{"compound": "gas-phase dissociative ionization e⁻ + MoCl3(NMe2) → MoCl2(NMe2) + Cl⁺ + 2 e⁻", "method": "r²SCAN-D4//ωB97X-D3(BJ)", "remark": "not checked against measurements", "thermochemical threshold energy at 0 K [eV]": 16.65}